First-principles data

dissociative electron attachment to gas-phase YCl yielding Cl⁻ and Y by ωB97M-V//ωB97X-D3(BJ) (remark: not checked against measurements; an atom's spin-orbit lowering may be too small) -> 0 K thermochemical threshold energy 1.63 eV
splitting of adsorbed H2 into 2 adsorbed hydrogen atoms on the ruthenium (0001) surface bearing 1.9 acetylacetonate groups per square nanometer, 1.59 nm² cell, acac: acetylacetonate by harmonic transition-state theory on RPBE//rev-vdW-DF2 -> log10 kb (s⁻¹ per site, unit coverages) at 300 °C 8.5, log₁₀ of the reaction probability per gas-surface collision at 300 °C, without blocking by the layer -0.7